According to DFT-HSE06, V_Ni× (next to 6 Al and 6 Ni) in Al4CuNi2 in R3m, No. 160 (supercell of 28 atoms) has a mean density of states in a window of roughly ±0.4 eV centred on E_F of 0.339 states/eV per atom.

According to r²SCAN+D3(BJ), Ga_Ge in orthorhombic MgGeN2 in Pna2_1, No. 33 (1 in every 8 substituted) has a total magnetic moment per cell of 0.926 μB and a largest on-site spin moment of 0.193 μB.

At the DFT-HSE06 level, ordered Hg0.75Zn0.25Se0.5Te0.5 in R3m, No. 160 shows a calculated HOMO-LUMO gap of 0.000 eV.

At the SevenNet-l3i5 (machine-learned potential) level, a (001) slab of RhCa2F8 in C2/m, No. 12 (4.2 Å slab) shows a surface energy per unit area of 0.27 J/m^2.

At the DFT-r2SCAN level, ordered IrRhZnAl0.75In0.25 in P-42m, No. 111 shows a formation energy from the elements of -0.64 eV per atom.

At the DFT-HSE06 level, Mg_Na× in AlMg2NaS4 in I-42m, No. 121 (pure-element reservoirs, 64-atom supercell) (remark: doubtful: it includes the strain energy of another functional's geometry) shows an E_form of 1.92 eV.

According to DFT-r2SCAN, the (110) surface of Tl2ReCl2Br4 in C2/m (5.7 Å film) (remark: not the ground state) has a surface energy per unit area of 0.06 J/m^2.

According to r²SCAN+D3(BJ)-ATM, a (101) slab of tetragonal IrV (17.4 Å slab) has a WF of 4.55 eV.

According to revTPSS, GaAgOS in P2_1/c, No. 14 has a calculated E_g of 0.82 eV.

According to DFT-r2SCAN, P_C (6-fold site) in CsC in Pnma, No. 62 (1 in every 16 substituted) has a substitution energy of 0.46 eV.

According to r²SCAN-L, a sheet of ordered In0.75Ga0.25Se0.75S0.25 in Pmc2_1, No. 26 (N = 2 layers) (remark: doubtful) has an electron affinity of 4.40 eV.

At the MS-PBEl level, AuNb2Ta3 in Cmmm, No. 65 shows a mean density of states in a window of roughly ±0.4 eV centred on E_F of 0.853 states/eV per atom.

According to DFT-HSE06, a (010) slab of ZnRh2Y2 in C2/c, No. 15 (8.0 Å slab) has a WF of 3.32 eV.

At the DFT-r2SCAN level, Ti_Hf in ordered Hf0.5Zr0.5V2 in F-43m, No. 216 (1 in every 4 substituted) shows a substitution energy of 0.16 eV.

At the r²SCAN+rVV10 level, Bi2Si3O8Br in P1, No. 1 (distant dopant pair) shows a calculated largest eigenvalue gap in the neighborhood of the Fermi level of 2.025 eV and a calculated HOMO-LUMO gap of 2.025 eV.

At the DFT-r2SCAN level, a (101) slab of Al2CuSc3 in P4/mmm, No. 123 (15.3 Å slab) shows a mean density of states in a window of roughly ±0.2 eV centred on E_F of 0.623 states/eV per atom.

According to PBEsol+DMFT, Ru2CsP2 in I4/mmm, No. 139 has a maximum long-time d-shell magnetic moment in the paramagnetic phase of 0.075 μB, a largest instantaneous d-shell magnetic moment of 1.457 μB and a quasiparticle mass enhancement factor m*/m_b of 1.111.

At the DFT-HSE06 level, Rh5W in P-62m, No. 189 shows a calculated E_g of 0.00 eV.

According to PET-MAD-S 1.6+D3(BJ) (machine-learned potential), a sheet of HfTiS4 in C2/m (3 layers) has a cleavage energy of 0.43 J/m^2.

According to DFT-PBEsol, a (110) film of Al2NiRh (approx. thickness 12 Å, Co instead of the outermost Al) has an average nearest-neighbor distance of 2.467 Å, a thickness t measured between outermost atomic centres of 10.18 Å and a nearest-neighbor distance between a substituted site and the rest of the film of 2.480 Å.

At the AM05 level, Pb_In in InCu6O8 in Fm-3m, No. 225 (1 in every 4 substituted) shows a mean density of states in a window of roughly ±0.4 eV centred on E_F of 0.450 states/eV per atom.

At the r²SCAN+D3(BJ)-ATM level, a (100) slab of Be2RaP2 in I4/mmm, No. 139 (7.5 Å slab) shows an electron affinity of 3.57 eV.

At the HSE12s+SOC level, the (001) surface of SrCa4Au2 in P21/m (8.1 Å film) (remark: doubtful: it includes the strain energy of another functional's geometry) shows a surface energy per unit area of 0.51 J/m^2.

According to PET-OMat-S (machine-learned potential), Sn substituting for Ga (site 1 of 2) in In2Ga3AlAs6 in P2 (1 in 6) has a substitution energy of 0.74 eV.